{"compound": "bare TiN(100)", "system": "MoCl5 adsorbed on a full inhibitor layer of 2,2,6,6-tetramethyl-3,5-heptanedione (enol) (bound by Hthd → C11H19O2* + ½ H2; 1.7 per nm²), 1.78 nm² cell", "method": "r2SCAN+rVV10", "remark": "not checked against measurements", "molecular ΔE_ads (negative for binding) [eV]": -5.58}
{"compound": "bare Ru(0001) surface", "system": "TaCl5 adsorbed on a full inhibitor layer of (dimethylamino)trimethylsilane (bound by SiMe3(NMe2) → SiC5H14N* + ½ H2; 1.9 per nm²), less one molecule per cell,, surface cell area 1.57 nm²", "method": "r2SCAN+rVV10", "remark": "not checked against measurements", "molecular ΔE_ads (negative for binding) [eV]": -4.31}
{"compound": "a-HfO2 with a surface OH coverage of 6.7 per nm²", "system": "tetrakis(dimethylamido)hafnium adsorbed on a full inhibitor layer of butyltrihydroxysilane (bound by Si(nBu)(OH)3 + OH* → SiC4H11O3* + H2O; 4.2 per nm²), less one molecule per cell,, surface cell area 1.19 nm²", "method": "HSE06-D3(BJ)//r2SCAN+rVV10", "remark": "not checked against measurements; one patch of a glass that a learned potential made; the reference layer relaxed to a lower form", "molecular ΔE_ads (negative for binding) [eV]": -0.98}
{"compound": "bare Co(0001) surface", "system": "H2O adsorbed on a full inhibitor layer of (dimethylamino)trimethylsilane (bound by SiMe3(NMe2) → SiC5H14N* + ½ H2; 2.0 per nm²), surface cell area 1.47 nm²", "method": "rev-vdW-DF2//r2SCAN+rVV10", "remark": "r2SCAN+rVV10 missed its lab check on layers' densities and losses", "molecular ΔE_ads (negative for binding) [eV]": -0.40}
{"compound": "amorphous RuO2 film on Ru(0001) bearing 3.8 OH/nm² (model of the native oxide on Ru)", "system": "tricarbonyl(trimethylenemethane)ruthenium adsorbed on a full inhibitor layer of butylphosphonic acid (bound by BuPO3H2 + OH* → PC4H10O3* + H2O; 3.8 per nm²), surface cell area 1.57 nm²", "method": "optB88-vdW//r2SCAN+rVV10", "remark": "not checked against measurements; its electronic state is in doubt; one patch of a glass that a learned potential made", "molecular ΔE_ads (negative for binding) [eV]": -0.87}
{"compound": "bare Cu(100) surface", "system": "HfCl4 adsorbed on a full inhibitor layer of butanethiol (bound by BuSH → C4H9S* + ½ H2; 5.9 per nm²), less one molecule per cell,, surface cell area 1.01 nm²", "method": "r2SCAN+rVV10", "remark": "not checked against measurements; the adsorbed precursor has a lower state, perhaps behind a barrier; the reference layer relaxed to a lower form", "molecular ΔE_ads (negative for binding) [eV]": -0.44}
{"compound": "4H-SiC(0001) surface with one OH group bonded to each topmost Si", "system": "bis(cyclopentadienyl)ruthenium adsorbed, surface cell area 0.98 nm²", "method": "ωB97M-V//r2SCAN+rVV10", "remark": "not checked against measurements; on the hexagonally stacked one of this polytype's two terraces", "molecular ΔE_ads (negative for binding) [eV]": -0.63}
{"compound": "Si(100)-(2×1):NH2,H (one pair per dimer, NH2 confined to one side of the dimer row)", "system": "HfCl4 adsorbed on a full inhibitor layer of butanethiol (bound by BuSH + NH2* → C4H9S* + NH3; 3.4 per nm²), surface cell area 1.18 nm²", "method": "ωB97M-V//r2SCAN+rVV10", "remark": "not checked against measurements", "molecular ΔE_ads (negative for binding) [eV]": -0.98}